Calculated properties

Calculations on GaCdAsTe in R3m with DFT (r2SCAN) yield a lowest optical-branch frequency at the BZ center (negative for an imaginary mode) of 38.02 cm^-1. Calculations on Rh3V in Pm-3m (-0.75% uniaxial strain along [111]) with DFT (PBEsol) yield a lowest optical-branch frequency at the BZ center (negative for an imaginary mode) of 132.3 cm^-1. With MACE-MPA-0 (machine-learned potential), we obtain for Sn2NiBa in R-3m a lowest optical-branch frequency at the BZ center (negative for an imaginary mode) of 72.82 cm^-1. Calculations on PbSrBa2S4 in P2/m with DFT (r2SCAN) yield a lowest optical-branch frequency at the BZ center (negative for an imaginary mode) of 29.23 cm^-1, an average high-frequency dielectric constant of 5.427 and a n_avg (long-wavelength limit, mean over directions) of 2.330.